Computed values

## SrCu2Ge2 in I4/mmm, r2SCAN structure
LAK results
product of bulk resistivity and electron mean free path for current along a, with constant mean free path: 14.7 ×10⁻¹⁶ Ω m²
ρλ along the c axis at constant λ: 10.5 ×10⁻¹⁶ Ω m²
resistivity times electron mean free path (same λ for all states, from the directional mean of the conductivity): 13.0 ×10⁻¹⁶ Ω m²

## pair of C11b WSi2(110) leads with 7.1 × 10¹⁴ atoms cm⁻² of C between them, listed from the bottom up, close-packed rows parallel
PBEsol results
remark: the same calculation in r2SCAN missed its lab check; an idealized interface; the parted faces rebuild; a lower structure may exist
work of separation along the weakest cleavage plane: 3.77 J/m^2

## gaseous AlMe2(AsH3), name: (arsine)dimethylaluminium
ωB97M-V//ωB97X-D3(BJ) results
Al 3p weight in the excess-electron MO of the relaxed anion: 39 %
Al 3s weight in the excess-electron MO of the relaxed anion: 27 %
H 1s weight in the excess-electron MO of the relaxed anion: 11 %
C 2p weight in the excess-electron MO of the relaxed anion: 7 %
excess-electron orbital weight outside the occupied free-atom shells (relaxed anion): 8 %
√⟨r²⟩ of the excess-electron orbital at the anion's equilibrium structure: 2.5 angstrom

## reaction InCl3(NH3)(g) + e⁻ → InCl2(NH3)(g) + Cl⁻(g)
r²SCAN-D4//ωB97X-D3(BJ) results
remark: not checked against measurements
thermochemical onset at 0 K: 0.36 eV

## bare hexagonal La2O3(0001), reaction La* + B(CH3)3(g) → [1 B in La's place]* + La(CH3)3(g) at a top La atom (originally bonded to 6 O), 1.20 nm² cell
RPBE//r²SCAN+rVV10 results
remark: not checked against measurements
conversion reaction energy: 4.61 eV

## GaN (wurtzite), Zn content 12.5% and Hf content 12.5% of cation sites, stress-free, one quasi-random Ga36Zn6Hf6N48 cell
r²SCAN+rVV10 results
volume/cation: 23.66 Å^3
unit-cell c/a ratio: 1.604
internal parameter u averaged over the cell: 0.3812

## hydrogenated amorphous silicon carbonitride (SiCN:H) with 39% H (modelled as Si36N22C28H54), reaction Si-C + H2S → Si-SH + H-C of one molecule with one Si-C bond, at one 1.9 Å bond picked as typical, with the attacked Si bonded to 1 N and 3 C, and the leaving C to 1 H and 3 Si at angles of 104°, 110° and 121° to the bond
transition-state theory on r²SCAN+rVV10 results
remark: not checked against measurements; the glass is a bond-switching model; no tunnelling or back reaction
log10 of the pre-exponential factor in s⁻¹ at 25 °C, including the zero-point contribution: 14.2
common logarithm of the rate constant in s⁻¹ at T = 400 °C, given a molecule neighboring the bond: -1.2
base-10 logarithm of the per-bond reaction rate in s⁻¹ under equilibrium with the gas phase (p = 1 bar, T = 400 °C): -17.3
log10 of the pre-exponential factor in s⁻¹ at 400 °C, including the zero-point contribution: 13.6
common logarithm of the rate constant in s⁻¹ at T = 900 °C, given a molecule neighboring the bond: 4.9
base-10 logarithm of the per-bond reaction rate in s⁻¹ under equilibrium with the gas phase (p = 1 bar, T = 900 °C): -7.7

## reaction PO2Cl(g) + e⁻ → POCl(g) + O⁻(g)
CCSD(T)//ωB97X-D3(BJ) results
remark: not checked against measurements
thermochemical onset at 0 K: 3.45 eV

## a-In–Ga–Zn–O with cation ratio In:Ga:Zn = 1:3:2, O atom (bonded to 1 In, 1 Ga and 1 Zn at 1.84 to 2.22 Å), defect-free, quenched sample 3
HSE06 on r²SCAN geometries results
remark: such values missed their lab check; a learned potential made the glass
C_Q(¹⁷O): 5.12 MHz

## gas-phase reaction Ga(iPr-amd)3 + H2O → Ga(OH)(iPr-amd)2 + HiPr-amd, iPr-amd: N,N'-diisopropylacetamidinato
PBE0-D3(BJ) results
remark: not checked against measurements
298 K reaction enthalpy: -1.4 kJ/mol
ΔS(298 K, 1 bar) for the reaction: 87 J/(mol K)

## monoclinic HfO2, defect pair of hydrogen at an interstitial site and carbon incorporated on the oxygen sublattice, on the O site with 3 Hf neighbours at a mean 2.08 Å, net spin 1 μB at charge +2 and 0 μB at charge +1
HSE06 results
remark: it has rearranged away from the named sites; one charge is never the lowest (negative U); such values missed their lab check
0 K emission peak width (FWHM) for capture of a CBM electron by the +2 charge state: 0.53 eV

## reaction GeClBr2(g) + e⁻ → GeBr2(g) + Cl⁻(g)
B2GP-PLYP-D3(BJ)//ωB97X-D3(BJ) results
remark: not checked against measurements
thermochemical onset at 0 K: -1.50 eV